According to r2SCAN+rVV10, B1 lanthanum monotelluride has an isotropic shear modulus of 24.0 GPa, an isotropic Young's modulus of 63.7 GPa, an isotropic Poisson's ratio of 0.326, an elastic constant C11 of 155 GPa, an elastic constant C12 of 13.8 GPa and an elastic constant C13 of 13.8 GPa.